- Zr4AuIn3 [P4/mmm, tetragonal]: SevenNet-l3i5 (machine-learned potential) E_form -0.37 eV per atom
- Ba2Cu2In [Immm, orthorhombic]: DFT (r2SCAN) E_form -0.16 eV per atom
- Ca2HfOS3 [Immm, orthorhombic]: MACE-MPA-0 (machine-learned potential) E_form -2.20 eV per atom
- yttrium orthoaluminate [P63cm, hexagonal]: MACE-MPA-0 (machine-learned potential) E_form -3.40 eV per atom; vs expt.: YAlO3 (perovskite, Pnma): formation enthalpy -1813.4 kJ/mol, or -3.7589 eV/atom (298 K)
- Ta2ZrMoP4 [Pmm2, orthorhombic]: MACE-MPA-0 (machine-learned potential) E_form -0.86 eV per atom
- ZnSc2SSe3 [P1, triclinic]: hybrid DFT (HSE06) E_form -1.44 eV per atom
- BaHfAs2O8 [C2/m, monoclinic]: DFT (r2SCAN) E_form -2.42 eV per atom
- BaNa2Mg [Fm-3m, cubic]: rev-vdW-DF2 E_form 0.01 eV per atom
- TiMoRu3Co3 [P4mm, tetragonal]: mBEEF E_form -0.08 eV per atom
- MgCd4Te3S2 [Cm, monoclinic]: BEEF-vdW E_form -0.63 eV per atom
- ScIr2In [Fm-3m, cubic]: DFT (PBEsol) E_form -0.63 eV per atom
- Ag2CoAl3 [P4/mmm, tetragonal]: DFT (r2SCAN) E_form -0.19 eV per atom
- RhPtZnCd [Pmmm, orthorhombic]: DFT (PBEsol) E_form -0.28 eV per atom
- Ba2Cu2Cd2S5 [C2/m]: AM05 (remark: doubtful: it includes the strain energy of another functional's geometry) E_form -0.99 eV per atom
- YAsS2 [Cm, monoclinic]: DFT (r2SCAN) E_form -1.48 eV per atom
- Ca2Si3 [Immm, orthorhombic]: hybrid DFT (HSE06) E_form -0.28 eV per atom